Computed values

formula & system & method & remark & result \\
\hline
amorphous Ti30Al45C25 & melt-quenched & r2SCAN on PBEsol geometries & some light atoms bonded to each other; a learned potential made the glass & N(E_F) 0.45 states/(eV atom) \\
germanium (space group Fd-3m) substitutionally doped with beryllium to 3.4×10²⁰ atoms/cm³ (0.781 atomic percent) & regularly spaced neutral dopants, constrained to the pristine r2SCAN cell, no SO coupling, CBM assigned to the L point & r²SCAN & the same calculation in HSE06 missed its lab check & increase in the optical absorption threshold energy 0.603 eV; m*_opt (holes) 0.290 m0; plasma energy E_p without background dielectric screening 1.80 eV \\
(0001)-oriented β-Si3N4 with 6.0 NH2 and 6.0 NH surface species per nm² & band of the Si-N stretch of NH2 bonded to Si (3 modes per cell) at the reacting site before the step N-H* + Si(nPr)Cl3 → N-Si(nPr)Cl2* + HCl, simulation cell of 1.5 nm² & PBEsol & not checked against measurements; rough, from few k-points & integrated IR absorption intensity per cell, summed over both in-plane polarisations 360 km/mol \\
InGaZnO4 (amorphous, quench rate = 3 K/ps) & O atom (bonded to 2 In and 2 Zn; 2.63 Å from the defect) at an O vacancy holding two H (charge +2; as one H on metal and a hydroxyl; the missing O was bonded to 2 In and 2 Zn; nearest metals In at 2.1 Å, In at 2.1 Å, Zn at 2.2 Å, Zn at 2.5 Å and Ga at 3.4 Å) & r²SCAN & such values missed their lab check; a learned potential made the glass; the sign means little, as η is near 1 & C_Q (e²qQ/h) of ¹⁷O 1.59 MHz; EFG tensor asymmetry 0.92 \\
amorphous In-Ga oxide (In:Ga = 1:5) & O atom (bonded to 3 Ga; 2.55 Å from the defect) at interstitial H (charge -1; as a hydroxyl; nearest metals Ga at 2.5 Å, Ga at 2.6 Å, Ga at 2.8 Å, Ga at 3.0 Å and Ga at 3.2 Å) & r²SCAN & not checked against measurements; a learned potential made the glass; metals trap two of the electrons, and in HSE06 such forms are almost never as stable as charge +1; includes a lasting rearrangement of the glass; without the cell's charged background, about 0.2 eV higher per unit of positive charge; with the core hole its sign may differ & O 1s binding energy shift in the initial-state approximation, relative to the O mean in the pristine film 0.36 eV; defect-induced initial-state shift in the O 1s binding energy of the same atom -0.43 eV \\
gas-phase dissociation Pt(CO)2(NCMe) → Pt(CO)2 + MeCN & NCMe: acetonitrile & r2SCAN-D4//ωB97X-D3(BJ) & not checked against measurements & bond dissociation energy at 0 K 0.65 eV \\
α-Al2O3 & Hf_Al–N_O center, charge -1, spin 1/2, about C1 symmetry, nucleus: O with 3 Al at 1.79 to 1.99 Å and 1 Hf at 2.08 Å, 2.08 Å from the atom with the most spin & r2SCAN on HSE06 geometries & in a test radical the isotropic part was over 25% off the all-electron value & a_iso(¹⁷O) -3.64 MHz; anisotropic ¹⁷O hyperfine coupling constant b (A∥ = a + 2b) -5.70 MHz \\
gas-phase ion-pair formation e⁻ + SbCl2(NMe2) → SbCl2⁻ + NMe2⁺ (rearranged) + e⁻ & - & B2GP-PLYP-D3(BJ)//ωB97X-D3(BJ) & not checked against measurements; a ground state's spin is unsure & 0 K thermochemical limit for the reaction 6.35 eV \\